formula  space group  method  enthalpy of formation [eV per atom]  experiment
1T-nickel ditelluride  P-3m1, no. 164  PBEsol  -0.3  formation enthalpy -21 kcal/mol (298 K)
AlCu$_{6}$Ga$_{2}$In$_{3}$O$_{12}$  P-31m, no. 162  MACE-MPA-0 (machine-learned potential)  -1.4  -